DFT results

[r²SCAN] SbSeCl in P3m1, 2D sheet, layer count 4 (remark: doubtful): work function = 4.32 eV
[rVV10] RaGa2Br6 in R3 (remark: without LO-TO splitting): highest phonon wavenumber at q = 0 (without LO–TO splitting) = 284 1/cm
[MACE-MPA-0 (machine-learned potential)] Pt3In8Ga in Pm-3m, (111) surface, 7.4 Å film: surface formation energy = 0.56 J m⁻²
[SevenNet-l3i5 (machine-learned potential)] NaBiF6 in R-3, neutral fluorine self-interstitial, relative to the pure elements, supercell of 32 atoms: defect formation enthalpy ΔHf = 0.52 eV
[HSE] HfRh6Si4 in P-6m2: electronic density of states near the Fermi level (within about 0.4 eV) = 0.276 states/eV per atom
[HSE] NbPt2Se2STe3 in Cm: electronic density of states near the Fermi level (within about 0.4 eV) = 0.394 states/eV per atom
[SG4] Hg3STe2 in Cmc21, (100) surface, 20.0 Å film: electron affinity (EA) = 4.67 eV
[r²SCAN] CsKNa2Te2 in P-3m1: mean atomic volume = 37.7 A^3/atom
[r2SCAN+rVV10] RaCoO6At in P312, (11-20) surface, 10.4 Å film: surface formation energy = 0.90 J m⁻²
[MS-B86bl] Zr3AlCN in P-3m1, tantalum substitutional on zirconium (next to 3 C), 1/18 substitution (remark: doubtful: it includes the strain energy of another functional's geometry): substitution energy E_sub = 0.19 eV
[rMS-RPBEl] RuNi2Al3 in P4/mmm, (101) surface, 8.4 Å film (remark: doubtful: it includes the strain energy of another functional's geometry): surface formation energy = 2.61 J m⁻²
[GGA-PBEsol] Ag2Te2S in C2/m (remark: without LO-TO splitting): highest phonon wavenumber at q = 0 (without LO–TO splitting) = 283 1/cm
[GGA-PBEsol] AuCuIn in I4/mmm (remark: without LO-TO splitting): highest phonon wavenumber at q = 0 (without LO–TO splitting) = 186 1/cm
[r²SCAN] KNaHg2Br6 in R-3, neutral vacancy on the sodium sublattice, periodic cell with 40 atoms: average outward displacement of the defect's nearest neighbors = 0.016 Å, largest displacement of a host atom = 0.077 Å
[PET-OMAD-S (machine-learned potential)] MgY2Rh4P3 in C222, zirconium substitutional on yttrium, 1/6 substitution: substitution energy E_sub = 0.58 eV
[GGA-PBEsol] Ga5Al3N4P4 in R3m, neutral gallium antisite on the aluminum site (next to 3 N and 1 P), relative to the pure elements, supercell of 48 atoms: defect formation enthalpy ΔHf = 1.06 eV
[r2SCAN+D3(BJ)] TaSn3S8 in P-3m1, neutral vacancy on the tin sublattice (site 2 of 2), relative to the pure elements, supercell of 36 atoms: defect formation enthalpy ΔHf = 6.74 eV
[rVV10] Mn2NiO8 in P-3, 2D sheet, layer count 3: electron affinity (EA) = 7.37 eV
[r²SCAN] Y4SbAsSe2 in P2/m: electronic density of states near the Fermi level (within about 0.4 eV) = 0.336 states/eV per atom
[GAM] ordered Sc0.25Al0.75N in Amm2, carbon substitutional on nitrogen (next to 4 Al), 1/32 substitution: calculated max. energy gap near EF = 2.118 eV, calculated E_LUMO − E_HOMO = 0.493 eV
[LDA] IrSbTe in P213: formation energy per atom = -0.31 eV/atom
[HSE] Y6Al2C(111) in Fm-3m, 22.1 Å thick film: calculated E_gap = 0.00 eV
[MS1] W3MoS5Te3 in P3m1, neutral vacancy on the tellurium sublattice (site 1 of 3), periodic cell with 36 atoms (remark: doubtful): cell spin magnetic moment = 0.107 Bohr magnetons, largest local magnetic moment (spin contribution) = 0.034 Bohr magnetons
[r2SCAN+SOC] Pd3CuZn in Cmcm (remark: doubtful): electronic density of states near the Fermi level (within about 0.2 eV) = 0.385 states/eV per atom
[HISS] In2S3(010) in Fddd, 10.7 Å thick film: calculated E_gap = 2.28 eV [lab value: bulk In2S3 (β, I41/amd): band gap = 2.0 eV (direct)]
[GGA-PBEsol] MgNiO3 in R-3, (0001) surface, 4.5 Å film: ionization energy = 4.32 eV
[GGA-PBEsol] WMoGe2Si2 in Amm2, manganese substitutional on tungsten, 1/6 substitution: electronic density of states near the Fermi level (within about 0.4 eV) = 0.223 states/eV per atom, spin polarization near the Fermi level = 5.21 %, cell spin magnetic moment = 0.332 Bohr magnetons, largest local magnetic moment (spin contribution) = 0.288 Bohr magnetons
[GGA-PBEsol] Li7NbO6 in R3, neutral niobium self-interstitial, periodic cell with 28 atoms: cell spin magnetic moment = 1 Bohr magnetons, largest local magnetic moment (spin contribution) = 0.373 Bohr magnetons
[r2SCAN+SOC] ordered Mg0.2Cd0.8Te in R3m: CBM effective mass = 0.10 m_0
[r²SCAN] K4Pt2Te3Se in Cm (remark: doubtful): CBM effective mass = 0.42 m_0
[optB88-vdW] In8Te3Se2S3 in Cm, neutral vacancy on the selenium sublattice (site 1 of 2), periodic cell with 48 atoms: electronic density of states near the Fermi level (within about 0.4 eV) = 0.317 states/eV per atom
[r²SCAN] SrCuNiP2(100) in I-4m2, 12.0 Å thick film: work function = 3.41 eV